Calculated properties

| Crystal | Space group | Theory | Formation energy from the elements [eV atom⁻¹] |
|---|---|---|---|
| MnFeNi<sub>14</sub> | P4/mmm | DFT (r2SCAN) | -0.07 |